Simulation summary

DFT (r2SCAN) predicts that a neutral Zr vacancy in Zr4Pt2N (Fd-3m) (site 48f at 0.44 0.12 0.12, Zr-rich) has a defect formation energy of 3.63 eV.
DFT (r2SCAN) gives a neutral tungsten vacancy defect (v_W) in hexagonal WNiP2 (#194) (W-rich) a defect formation energy of 2.79 eV.
DFT (r2SCAN) gives a neutral O vacancy in Li2W2O7 (P-1) (site 2i at 0.18 0.91 0.57, O-rich) a defect formation energy of 5.05 eV.
DFT (r2SCAN) gives a neutral oxygen vacancy defect (v_O) in pyrochlore Lu2Ti2O7 (site 48f at 0.42 0.12 0.12, O-rich) a defect formation energy of 5.17 eV.
r²SCAN+rVV10 gives a neutral selenium vacancy defect (v_Se) in tetragonal CuIn2PSe2 (#119) (Se-rich) a defect formation energy of 2.50 eV.
DFT (r2SCAN) gives a neutral Sc vacancy in ScNi2 (Fd-3m) (Sc-rich) a defect formation energy of 1.61 eV.
r²SCAN+rVV10 predicts that a neutral indium vacancy defect (v_In) in tetragonal In2TeSe2 (#109) (In-rich) has a defect formation energy of 3.14 eV.
DFT (r2SCAN) predicts that a neutral Sc vacancy in ScPdGa (Pnma) (Sc-rich) has a defect formation energy of 3.02 eV.
DFT (r2SCAN) gives a neutral Ga vacancy in ErIrGa (Pnma) (Ga-rich) a defect formation energy of 2.51 eV.
r²SCAN+rVV10 predicts that a neutral gallium vacancy defect (v_Ga) in α-GaGeTe (Ga-rich) has a defect formation energy of 1.81 eV.
r²SCAN+U gives a neutral oxygen vacancy defect (v_O) in cubic SrMn7O12 (O-rich) a defect formation energy of 3.23 eV.
DFT (r2SCAN) gives a neutral oxygen vacancy defect (v_O) in MgAl2O4 spinel (O-rich) a defect formation energy of 7.23 eV.
DFT (r2SCAN) gives a neutral Y vacancy in YCuO3 (Pbcm) (Y-rich) a defect formation energy of 14.59 eV.
DFT (r2SCAN) predicts that a neutral selenium vacancy defect (v_Se) in cubic Zn4B6O12Se (#217) (Se-rich) has a defect formation energy of 4.35 eV.
DFT (r2SCAN) predicts that a neutral Mg vacancy in Mg2Ti3O8 (P63mc) (site 2b at 1/3 2/3 0, Mg-rich) has a defect formation energy of 9.61 eV.
r²SCAN+rVV10 predicts that a neutral aluminum vacancy defect (v_Al) in tetragonal SrGaAlSe4 (#125) (Al-rich) has a defect formation energy of 5.09 eV.
DFT (r2SCAN) predicts that a neutral sulfur vacancy defect (v_S) in tetragonal Ag2CuPS4 (#82) (S-rich) has a defect formation energy of 1.45 eV.
r²SCAN+U gives a neutral nickel vacancy defect (v_Ni) in rhombohedral NiPtF6 (#148) (Ni-rich) a defect formation energy of 6.65 eV.
DFT (r2SCAN) gives a neutral Si vacancy in La10Si8O3 (P6/mmm) (site 6k at 0.22 0 0.5, Si-rich) a defect formation energy of 2.16 eV.
r²SCAN+rVV10 predicts that a neutral ruthenium vacancy defect (v_Ru) in rhombohedral Gd7RuI12 (#148) (Ru-rich) has a defect formation energy of 1.46 eV.
DFT (r2SCAN) gives a neutral aluminum vacancy defect (v_Al) in monoclinic WAl4 (#8) (site 4b at 0.47 0.25 0.92, Al-rich) a defect formation energy of 1.79 eV.
r²SCAN+rVV10 predicts that a neutral germanium vacancy defect (v_Ge) in α-GeSe (Ge-rich) has a defect formation energy of 1.35 eV.
DFT (r2SCAN) predicts that a neutral lithium vacancy defect (v_Li) in tetragonal Li2RhF6 (#136) (Li-rich) has a defect formation energy of 5.87 eV.
DFT (r2SCAN) gives a neutral oxygen vacancy defect (v_O) in tetragonal Ca2CuFeO3S (#129) (site 4f at 0.75 0.25 0.29, O-rich) a defect formation energy of 4.52 eV.